Computed values

[PBE+U] orthorhombic lanthanum chromium copper oxide (LaCr₄Cu₃O₁₂) (Immm, #71): net magnetic moment μ = 0.00 μB per atom
[WC] magnetite (Fe3O4) (Fd-3m): net magnetic moment μ = 0.57 μB per atom [measured: saturation moment per atom = 0.571 μB (cubic)]
[LDA] hexagonal intermetallic NiRu₂Co (P-6m2, #187): net magnetic moment μ = 0.18 μB per atom
[PBE] hexagonal intermetallic TiZn₂ (P6₃/mmc, #194), uniaxial strain ∥ [11-20]: -0.5%: net magnetic moment μ = 0.41 μB per atom
[LAK] tetragonal vanadium chromium nitride (V₄CrN₅) (I4/m, #87), fixed Ti₄CrN₅ cell: net magnetic moment μ = 0.89 μB per atom
[PBE] tetragonal Cl1 Mg1 P1 V1 (P4/mmm, #123), (001) biaxial strain, ε = -1.5%: net magnetic moment μ = 0.00 μB per atom
[RPBE] L12 Fe₃Pd, 3 GPa, initial space group Pm-3m: net magnetic moment μ = 2.10 μB per atom
[vdW-DF-cx] trigonal vanadium molybdenum chloride (VMoCl₆) (P-31m, #162): net magnetic moment μ = 0.45 μB per atom